Task: estimate the DFT (PBEsol) result for hexagonal BaVSe$_{3}$ (+1% biaxial strain in the (0001) plane) (remark: doubtful: the k-mesh, or the interpolation on it, may be too coarse).
Answer: net magnetic moment μ 0.16 μ_B/atom

Q: What does revTPSS give for MnGa$_{2}$GeO$_{6}$ [P-6m2, #187]?
A: The net magnetic moment μ is 0.45 μ_B/atom.

Task: estimate the revTPSS result for HfO6RuSr2 [I4/m].
Answer: net magnetic moment μ 0.20 μ_B/atom

Q: What does DFT (PBEsol) give for KFeSe$_{2}$ [C2/c, #15] (-0.75% biaxial strain in the (001) plane)?
A: The net magnetic moment μ is 0.00 μ_B/atom.